Computed values

With band alignment in G0W0 (on r²SCAN's bands), we obtain for ordered MoSe0.5S1.5 (0001) [P3m1, trigonal] (remark: from the mean of two unlike faces) an ionisation potential of the most stable crystal face from one-shot GW of 5.65 eV and an electron affinity from one-shot GW of 4.49 eV.

With band alignment in G0W0 (on r²SCAN's bands), we obtain for Y5ScN6 (131) [C2/m, monoclinic] an ionisation potential of the most stable crystal face from one-shot GW of 4.10 eV and a one-shot GW electron affinity at the most stable facet of 2.98 eV.

With band alignment in G0W0 (on r²SCAN's bands), we obtain for pyrochlore Y2Ti2O7 (110) an ionisation potential of the most stable crystal face from one-shot GW of 7.21 eV and an electron affinity from one-shot GW of 2.38 eV.

With band alignment in G0W0 (on r²SCAN's bands), we obtain for the (100) surface of Li3TaO4 [P2/c] (remark: about 0.5 eV more on a face of like energy) an ionisation potential of the most stable crystal face from one-shot GW of 7.36 eV and a one-shot GW electron affinity at the most stable facet of 0.16 eV.

Calculations on the (010) surface of SrSeO4 [P21/c] with band alignment in G0W0 (on r²SCAN's bands) (remark: about 0.4 eV more on a face of like energy) yield an ionisation potential of the most stable crystal face from one-shot GW of 9.50 eV and an electron affinity from one-shot GW of 2.15 eV.

Calculations on ordered Mg0.25Cd0.25Zn0.5Se (110) [I-42m, tetragonal] with band alignment in G0W0 (on r²SCAN's bands) (remark: from the mean of two faces 0.3 eV apart) yield an ionisation potential of the most stable crystal face from one-shot GW of 7.09 eV and an electron affinity from one-shot GW of 4.27 eV.

With band alignment in G0W0 (on r²SCAN's bands), we obtain for Na5TlF8 (100) [I-4, tetragonal] (remark: from the mean of two faces 0.6 eV apart) an ionisation potential of the most stable crystal face from one-shot GW of 10.00 eV and an electron affinity from one-shot GW of 2.64 eV.

Calculations on rock-salt RbBr (100) with band alignment in G0W0 (on r²SCAN's bands) yield an ionisation potential of the most stable crystal face from one-shot GW of 8.25 eV and an electron affinity from one-shot GW of 0.85 eV.

With band alignment in G0W0 (on r²SCAN's bands), we obtain for the (001) surface of RbAlF4 [P4/mbm] an ionisation potential of the most stable crystal face from one-shot GW of 9.24 eV and a one-shot GW electron affinity at the most stable facet of -3.18 eV.

With band alignment in G0W0 (on r²SCAN's bands), we obtain for Sr2WO5 (101) [Pnma, orthorhombic] (remark: the crystal distorts in a learned potential) an ionisation potential of the most stable crystal face from one-shot GW of 6.60 eV and a one-shot GW electron affinity at the most stable facet of 1.68 eV.

Calculations on Mg2Al2Se3S2 (0001) [P-3m1, trigonal] with band alignment in G0W0 (on r²SCAN's bands) yield an ionisation potential of the most stable crystal face from one-shot GW of 6.16 eV and an electron affinity from one-shot GW of 3.08 eV.

With band alignment in G0W0 (on r²SCAN's bands), we obtain for the (001) surface of NaSc(SO4)2 [C2/m] an ionisation potential of the most stable crystal face from one-shot GW of 8.46 eV and an electron affinity from one-shot GW of 0.29 eV.

With band alignment in G0W0 (on r²SCAN's bands), we obtain for KBaPSe4 (101) [Pnma, orthorhombic] an ionisation potential of the most stable crystal face from one-shot GW of 5.84 eV and an electron affinity from one-shot GW of 2.95 eV.

With band alignment in G0W0 (on r²SCAN's bands), we obtain for MgTe (110) [F-43m, cubic] an ionisation potential of the most stable crystal face from one-shot GW of 7.25 eV and an electron affinity from one-shot GW of 3.07 eV.

Calculations on Ruddlesden-Popper Ca3Ti2O7 (100) with band alignment in G0W0 (on r²SCAN's bands) yield an ionisation potential of the most stable crystal face from one-shot GW of 5.60 eV and an electron affinity from one-shot GW of 1.13 eV.

With band alignment in G0W0 (on r²SCAN's bands), we obtain for the (001) surface of IrN2 [P21/c] an ionisation potential of the most stable crystal face from one-shot GW of 5.60 eV and an electron affinity from one-shot GW of 4.64 eV.

Calculations on Bi6MoO12 (11-20) [R-3, rhombohedral] with band alignment in G0W0 (on r²SCAN's bands) yield an ionisation potential of the most stable crystal face from one-shot GW of 5.30 eV and an electron affinity from one-shot GW of 2.55 eV.

With band alignment in G0W0 (on r²SCAN's bands), we obtain for In2(CN2)3 (01-12) [R-3c, rhombohedral] an ionisation potential of the most stable crystal face from one-shot GW of 7.96 eV and a one-shot GW electron affinity at the most stable facet of 3.69 eV.

With band alignment in G0W0 (on r²SCAN's bands), we obtain for Li4Hf3S8 (0001) [R-3m, rhombohedral] an ionisation potential of the most stable crystal face from one-shot GW of 5.51 eV and an electron affinity from one-shot GW of 2.84 eV.

With band alignment in G0W0 (on r²SCAN's bands), we obtain for GaSiO3 (001) [P43212, tetragonal] an ionisation potential of the most stable crystal face from one-shot GW of 7.56 eV and a one-shot GW electron affinity at the most stable facet of 1.61 eV.

Calculations on the (010) surface of BaZn2O3 [Cmc21] with G₀W₀@r²SCAN, with the vacuum from r²SCAN (remark: about 1.4 eV less on a face of like energy) yield an ionisation potential of the most stable crystal face from one-shot GW of 6.14 eV and a one-shot GW electron affinity at the most stable facet of 2.21 eV.

Calculations on a (100)-oriented surface of YAP (YAlO3) with band alignment in G0W0 (on r²SCAN's bands) yield an ionisation potential of the most stable crystal face from one-shot GW of 8.62 eV and a one-shot GW electron affinity at the most stable facet of 0.24 eV.

With band alignment in G0W0 (on r²SCAN's bands), we obtain for the (10-10) surface of BaSn3O4 [P-62c] an ionisation potential of the most stable crystal face from one-shot GW of 5.76 eV and a one-shot GW electron affinity at the most stable facet of 2.70 eV.

Calculations on the (110) surface of Cd2ZnS3 [Cmc21] with band alignment in G0W0 (on r²SCAN's bands) yield an ionisation potential of the most stable crystal face from one-shot GW of 7.23 eV and an electron affinity from one-shot GW of 4.48 eV.